DFT results

Task: estimate the HSE06 result for Sr12GdBi10Cu12ScS36 (space group Pm).
Answer: calculated energy band gap 2.4 eV

Q: What does r2SCAN give for the (10-2) surface of TlGa5(OH)6F12 (space group P-1)?
A: The γ_surf is 0.5 J/m².

Q: What does r2SCAN give for HgPt4Sn7 (space group P-43m)?
A: The cell volume per atom is 22 Å³/atom.

Q: What does r2SCAN give for Zr2GeSeS4 (space group P21/m)?
A: The cell volume per atom is 26 Å³/atom.

Task: estimate the LDA result for Ag5Mg3 (space group Cmmm).
Answer: calculated energy band gap 0.0 eV

Task: estimate the r2SCAN result for the (110) facet of Ca12GeHf5O24 (space group P-1) (another cut).
Answer: γ_surf 1.0 J/m²

Task: estimate the r2SCANh result for O48Pb16PdTi12Zr3 (space group P4mm).
Answer: E_f -2.5 eV atom⁻¹

Q: What does r2SCAN+rVV10 give for Bi2S2Te2Zn (space group R-3m)?
A: The bulk modulus K is 34 GPa.

Q: What does r2SCAN give for MgS8Tm6 (space group Fm-3m)?
A: The bulk modulus K is 96 GPa.

Task: estimate the r2SCAN result for Al14Ir19Si28 (space group I4/mmm).
Answer: E_f -0.6 eV atom⁻¹

Q: What does r2SCAN give for the (010) facet of CsGa2In2Zr4 (space group Cmmm)?
A: The vacuum work function is 1.9 eV.

Task: estimate the r2SCAN result for the (331) facet of AgAlCl4 (space group Cmmm).
Answer: γ_surf 0.1 J/m²

Q: What does r2SCAN+rVV10 give for Ge2MgTe2 (space group P-3m1)?
A: The cell volume per atom is 28 Å³/atom.

Q: What does r2SCAN give for Hf7O16Te (space group P21)?
A: The bulk modulus K is 193 GPa.

Q: What does HSE06 give for MnO2 (space group Pnma)?
A: The calculated minimum direct band gap is 2.43 eV.
In experiments on MnO2 (β, P42/mnm), the band gap is 0.26 eV.

Task: estimate the an optimally tuned hybrid with spin-orbit coupling result for CsCuLu2Se3Te (space group Cmcm).
Answer: calculated energy band gap 2.3 eV